Calculated properties

When Mg2GaAl3O8 (space group R3m) (+1.2% biaxial strain in the (10-10) plane) is calculated with HSE06 hybrid DFT, the average electron effective mass is 0.36 m_0.
When monoclinic NaGaCr2O8 (space group C2/m) (ε_biax = +3.6% in the (100) plane) is calculated with r2SCAN meta-GGA, the average electron effective mass is 2.42 m_0.
When YGaO3 (space group Pm-3m) is calculated with DFT (PBEsol), the average electron effective mass is 0.48 m_0.
When rhombohedral K3TaSeTe3 (space group R3m) is calculated with MVS, the average electron effective mass is 1.03 m_0.
When rhombohedral TiNBr (space group R-3m) (+1.5% biaxial strain in (0001), no Poisson relaxation) is calculated with rev-vdW-DF2, the average electron effective mass is 1.40 m_0.
Experiment gives unstrained TiO2 (anatase, I41/amd) an electron mass of 1 m_e (smallest effective mass, slightly oxygen-deficient). When ramsdellite TiO2 (space group Pnma) (+3% uniaxial strain along [010]) is calculated with DFT (PBEsol), the average electron effective mass is 2.54 m_0.
We ran rev-vdW-DF2 on tetragonal MgCd2Sn3O6 (space group P4mm) (remark: doubtful: the gap is so narrow that the bands may be inverted) and found that its average electron effective mass is 1.01 m_0.
We ran r2SCAN meta-GGA on In4GaScN6 (space group P3) and found that its average electron effective mass is 0.17 m_0.
We ran DFT (PBEsol) on orthorhombic In3Al2P4As (space group Imm2) and found that its average electron effective mass is 0.11 m_0.
We ran DFT (PBEsol) on trigonal Ba3MgTa2O9 (space group P-3m1) and found that its average electron effective mass is 0.68 m_0.
When Na2ScFeO4 (space group P2/m) is calculated with r2SCAN meta-GGA (remark: doubtful), the average electron effective mass is 1.86 m_0.
We ran r²SCAN+D4 on triclinic C9H5N (space group P-1) (at 1 gigapascals) (remark: doubtful) and found that its average electron effective mass is 2.40 m_0.